DFT results

Task: estimate the r2SCAN+rVV10 result for C8H13Br2NO4 (P21).
Answer: elastic constant (C44) 7.0 GPa, elastic constant (C55) 5.3 GPa, elastic constant (C66) 6.1 GPa, elastic constant (C15) -0.5 GPa, elastic constant (C25) -1.1 GPa and elastic constant (C35) 1.5 GPa

Task: estimate the r2SCAN result for NaAlH4 (I41/a).
Answer: elastic constant (C16) -4.0 GPa

Task: estimate the r2SCAN+rVV10 result for HfTiS4 (P2/m).
Answer: elastic constant (C44) 11.8 GPa, elastic constant (C55) 11.9 GPa, elastic constant (C66) 62.1 GPa, elastic constant (C15) 3.3 GPa, elastic constant (C25) -3.2 GPa and elastic constant (C35) 0.0 GPa

Task: estimate the r2SCAN result for Y8Ni2S (C2/m).
Answer: elastic constant (C11) 88.0 GPa, elastic constant (C12) 24.8 GPa, elastic constant (C13) 33.0 GPa, elastic constant (C22) 109 GPa, elastic constant (C23) 41.6 GPa and elastic constant (C33) 73.2 GPa

Q: What does r2SCAN give for Zr4ON3 (Cmmm)?
A: The elastic constant (C11) is 403 GPa, the elastic constant (C12) is 111 GPa, the elastic constant (C13) is 206 GPa, the elastic constant (C22) is 491 GPa, the elastic constant (C23) is 113 GPa and the elastic constant (C33) is 409 GPa.

Q: What does r2SCAN+rVV10 give for Cs2RbBAs2 (C2/c)?
A: The elastic constant (C11) is 25.7 GPa, the elastic constant (C12) is 12.2 GPa, the elastic constant (C13) is 11.9 GPa, the elastic constant (C22) is 25.6 GPa, the elastic constant (C23) is 12.3 GPa and the elastic constant (C33) is 25.7 GPa.

Task: estimate the r2SCAN result for VNi6Ga (P4/mmm).
Answer: elastic constant (C11) 320 GPa, elastic constant (C12) 174 GPa, elastic constant (C13) 176 GPa, elastic constant (C33) 310 GPa, elastic constant (C44) 144 GPa and elastic constant (C66) 149 GPa

Task: estimate the r2SCAN result for K2Ca(SO4)2·H2O (P21/m).
Answer: elastic constant (C11) 75.2 GPa, elastic constant (C12) 33.7 GPa, elastic constant (C13) 16.5 GPa, elastic constant (C22) 82.1 GPa, elastic constant (C23) 22.4 GPa and elastic constant (C33) 60.2 GPa

Task: estimate the r2SCAN+rVV10 result for La6Sb2AsSe3 (C2/m).
Answer: elastic constant (C46) -11.0 GPa

Task: estimate the r2SCAN+rVV10 result for Ba6PN2F3 (C2/m).
Answer: elastic constant (C44) 14.2 GPa, elastic constant (C55) 19.2 GPa, elastic constant (C66) 17.6 GPa, elastic constant (C15) -4.8 GPa, elastic constant (C25) 0.2 GPa and elastic constant (C35) -0.3 GPa

Task: estimate the r2SCAN result for HfTi2Ir2In3 (Amm2).
Answer: elastic constant (C11) 240 GPa, elastic constant (C12) 89.3 GPa, elastic constant (C13) 86.4 GPa, elastic constant (C22) 247 GPa, elastic constant (C23) 125 GPa and elastic constant (C33) 236 GPa

Q: What does r2SCAN give for Cs3AlO3 (P21/c)?
A: The elastic constant (C44) is 8.7 GPa, the elastic constant (C55) is 8.4 GPa, the elastic constant (C66) is 11.6 GPa, the elastic constant (C15) is -2.0 GPa, the elastic constant (C25) is -5.5 GPa and the elastic constant (C35) is -4.3 GPa.

Q: What does r2SCAN give for AgNbO3 (Pm-3m)?
A: The elastic constant (C11) is 425 GPa, the elastic constant (C12) is 107 GPa and the elastic constant (C44) is 63.3 GPa.

Q: What does r2SCAN give for IrGa2Ge (Cmcm)?
A: The elastic constant (C44) is 65.3 GPa, the elastic constant (C55) is 66.2 GPa and the elastic constant (C66) is 28.8 GPa.

Q: What does r2SCAN give for Ho5Re2O12 (C2/m)?
A: The elastic constant (C11) is 331 GPa, the elastic constant (C12) is 110 GPa, the elastic constant (C13) is 134 GPa, the elastic constant (C22) is 354 GPa, the elastic constant (C23) is 92.7 GPa and the elastic constant (C33) is 319 GPa.

Q: What does r2SCAN+rVV10 give for C7H17NaO10 (P21)?
A: The elastic constant (C46) is -2.9 GPa.

Q: What does r2SCAN give for Ca3Au7Ge4 (Imm2)?
A: The elastic constant (C11) is 144 GPa, the elastic constant (C12) is 69.2 GPa, the elastic constant (C13) is 73.5 GPa, the elastic constant (C22) is 108 GPa, the elastic constant (C23) is 83.7 GPa and the elastic constant (C33) is 103 GPa.

Task: estimate the r2SCAN result for Rh3Ir7 (C2/m).
Answer: elastic constant (C11) 649 GPa, elastic constant (C12) 237 GPa, elastic constant (C13) 166 GPa, elastic constant (C22) 580 GPa, elastic constant (C23) 236 GPa and elastic constant (C33) 651 GPa

Q: What does r2SCAN+rVV10 give for La6IrS5 (C2/m)?
A: The elastic constant (C44) is 42.8 GPa, the elastic constant (C55) is 46.1 GPa, the elastic constant (C66) is 34.4 GPa, the elastic constant (C15) is -9.5 GPa, the elastic constant (C25) is 12.1 GPa and the elastic constant (C35) is 1.0 GPa.

Q: What does r2SCAN give for Ba3Al2SnGe (Imm2)?
A: The elastic constant (C11) is 82.2 GPa, the elastic constant (C12) is 15.1 GPa, the elastic constant (C13) is 17.1 GPa, the elastic constant (C22) is 62.1 GPa, the elastic constant (C23) is 20.8 GPa and the elastic constant (C33) is 62.1 GPa.

Task: estimate the r2SCAN+rVV10 result for Y2AuTe (Cmcm).
Answer: elastic constant (C11) 115 GPa, elastic constant (C12) 40.3 GPa, elastic constant (C13) 67.6 GPa, elastic constant (C22) 119 GPa, elastic constant (C23) 62.7 GPa and elastic constant (C33) 103 GPa

Q: What does r2SCAN give for Hf3Cu2In3 (P-62m)?
A: The elastic constant (C11) is 184 GPa, the elastic constant (C12) is 71.6 GPa, the elastic constant (C13) is 99.1 GPa, the elastic constant (C33) is 146 GPa and the elastic constant (C44) is 87.7 GPa.

Task: estimate the r2SCAN result for Y2PdPt3Al4 (P-4m2).
Answer: elastic constant (C11) 135 GPa, elastic constant (C12) 123 GPa, elastic constant (C13) 126 GPa, elastic constant (C33) 169 GPa, elastic constant (C44) 46.8 GPa and elastic constant (C66) 17.7 GPa

Task: estimate the r2SCAN result for ScPd2In3 (Pmc21).
Answer: elastic constant (C11) 109 GPa, elastic constant (C12) 80.5 GPa, elastic constant (C13) 93.9 GPa, elastic constant (C22) 134 GPa, elastic constant (C23) 80.8 GPa and elastic constant (C33) 133 GPa